rev-vdW-DF2 run on Al(CH3CH(CH2)CH3)2(hfac) adsorbed on Al-terminated θ-CuAl2(001), hfac: hexafluoroacetylacetonate finished: longest C-F bond length within the adsorbate = 1.37 Å
rev-vdW-DF2 run on surface-bound Ru(CF3C(O)CC(CF3)O) on ruthenium (0001) finished: longest C-F bond length within the adsorbate = 1.39 Å
rev-vdW-DF2 run on SiOC(CF3)(CHC(CF3)(O)) on the (211) surface of iridium finished: longest C-F bond length within the adsorbate = 1.36 Å
rev-vdW-DF2 run on SiOC(CF3)(CHC(CF3)(O)) on the (111) surface of copper (remark: some starts fell apart, so it may be short-lived) finished: longest C-F bond length within the adsorbate = 1.36 Å